Simulation summary

rev-vdW-DF2 gives Ru(CH3C(CH2)CH3)Cl(CO)3 adsorbed on Al/Ru-terminated RuAl(110) (remark: a ligand is bound by another atom than usual) a longest Ru–C bond in the adsorbed species of 2.28 angstrom, a longest C-C bond length in the adsorbate of 1.50 angstrom, a longest C–O bond in the adsorbed species of 1.25 angstrom, a r(Ru–O) within the adsorbate of 2.26 angstrom and a r(Ru–Cl) within the adsorbate of 2.62 angstrom.